r²SCAN predicts that BaIr2O12Ru2Sr (space group C2) (remark: doubtful) has a crystallographic density D_x of 6.401 g/cm3, a mean nearest-neighbor separation of 2.013 Å, an a-axis lattice constant of 11.92 Å, a b lattice parameter of 9.191 Å, a c-axis lattice parameter of 5.305 Å and a cell angle beta (conventional cell) of 116.4 degrees.
r²SCAN gives Ge4Hf3Ti4Zr (space group Amm2) a crystallographic density D_x of 8.659 g/cm3, a mean nearest-neighbor separation of 2.719 Å, an a-axis lattice constant of 5.355 Å, a b lattice parameter of 5.353 Å, a c-axis lattice parameter of 14.84 Å and an average nearest-neighbor distance around Hf (CN = 5) of 2.776 Å.
r²SCAN gives AsPSb4Y6 (space group Cmmm) a crystallographic density D_x of 5.590 g/cm3, a mean nearest-neighbor separation of 2.951 Å, an a-axis lattice constant of 6.071 Å, a b lattice parameter of 18.15 Å, a c-axis lattice parameter of 6.073 Å and an average nearest-neighbor distance around P (CN = 6) of 2.969 Å.
PBEsol gives Fe5PdPt (space group Cm) a crystallographic density D_x of 11.06 g/cm3, a mean nearest-neighbor separation of 2.474 Å, an a-axis lattice constant of 9.414 Å, a b lattice parameter of 2.854 Å, a c-axis lattice parameter of 6.579 Å and a cell angle beta (conventional cell) of 99.47 degrees.
r²SCAN predicts that CaLaNi8Sr2 (space group R3m) has a crystallographic density D_x of 7.080 g/cm3, a mean nearest-neighbor separation of 2.703 Å, an a-axis lattice constant of 5.148 Å, a c-axis lattice parameter of 25.25 Å, an average nearest-neighbor distance around Ca (CN = 16) of 3.042 Å and an average nearest-neighbor distance around Sr (CN = 16) of 3.055 Å.
r²SCAN predicts that Au6MgPd (space group Fmmm) has a crystallographic density D_x of 15.96 g/cm3 and an average nearest-neighbor distance around Au (CN = 12) of 2.909 Å.
HSE06 gives Cu2Ag2TiTe4 (space group C2) a crystallographic density D_x of 6.212 g/cm3, a mean nearest-neighbor separation of 2.620 Å, an a-axis lattice constant of 8.662 Å, a b lattice parameter of 12.37 Å, a c-axis lattice parameter of 6.105 Å and a cell angle beta (conventional cell) of 132.6 degrees.
HSE06 gives Cu3NaS2SeTeZr (space group Cm) a crystallographic density D_x of 4.594 g/cm3, a mean nearest-neighbor separation of 2.478 Å, an a-axis lattice constant of 8.113 Å, a b lattice parameter of 8.703 Å, a c-axis lattice parameter of 5.902 Å and a cell angle beta (conventional cell) of 93.03 degrees.
HSE06 predicts that Cu3AgCd2I8 (space group C2) has a crystallographic density D_x of 5.119 g/cm3, a mean nearest-neighbor separation of 2.687 Å, an a-axis lattice constant of 8.887 Å, a b lattice parameter of 12.62 Å, a c-axis lattice parameter of 8.900 Å and a cell angle beta (conventional cell) of 89.98 degrees.
HSE06 predicts that Mg4Ge2SnSiN8 (space group C2) has a crystallographic density D_x of 4.375 g/cm3, a mean nearest-neighbor separation of 1.884 Å, an a-axis lattice constant of 6.644 Å, a b lattice parameter of 8.599 Å, a c-axis lattice parameter of 6.660 Å and a cell angle beta (conventional cell) of 90.02 degrees.
r2SCAN+D3(BJ) gives Pt3S3SeTe2 (space group Cm) a crystallographic density D_x of 8.726 g/cm3, a mean nearest-neighbor separation of 2.468 Å, an a-axis lattice constant of 12.42 Å, a b lattice parameter of 3.735 Å, a c-axis lattice parameter of 8.446 Å and a cell angle beta (conventional cell) of 99.43 degrees.
r²SCAN predicts that As3BaCu3Sr2 (space group R32) has a crystallographic density D_x of 5.750 g/cm3, a mean nearest-neighbor separation of 2.730 Å, an a-axis lattice constant of 7.359 Å, a c-axis lattice parameter of 13.45 Å, an average nearest-neighbor distance around Sr (CN = 12) of 3.320 Å and an average nearest-neighbor distance around Ba (CN = 12) of 3.329 Å.
PBEsol predicts that Fe3CoPd4Mn4Ni4 (space group P2/m) (remark: doubtful) has a crystallographic density D_x of 9.601 g/cm3, a mean nearest-neighbor separation of 2.480 Å, an a-axis lattice constant of 4.470 Å, a b lattice parameter of 2.596 Å, a c-axis lattice parameter of 16.56 Å and a cell angle beta (conventional cell) of 95.04 degrees.
r²SCAN gives Pt2TiV5 (space group P-4m2) a crystallographic density D_x of 10.27 g/cm3, a mean nearest-neighbor separation of 2.479 Å, an a-axis lattice constant of 4.815 Å, a c-axis lattice parameter of 4.834 Å, an average nearest-neighbor distance around Ti (CN = 14) of 2.804 Å and an average nearest-neighbor distance around V (CN = 14) of 2.801 Å.
r²SCAN predicts that ordered Sn2.5Si0.5C (space group Pm) has a crystallographic density D_x of 5.569 g/cm3, a mean nearest-neighbor separation of 2.166 Å, an a-axis lattice constant of 6.641 Å, a b lattice parameter of 3.969 Å, a c-axis lattice parameter of 7.305 Å and a cell angle beta (conventional cell) of 90.45 degrees.
HSE06 gives AsCs2H4O8P (space group C2) a crystallographic density D_x of 3.326 g/cm3, a mean nearest-neighbor separation of 1.477 Å, an a-axis lattice constant of 11.12 Å, a b lattice parameter of 7.854 Å, a c-axis lattice parameter of 7.995 Å and a cell angle beta (conventional cell) of 133.9 degrees.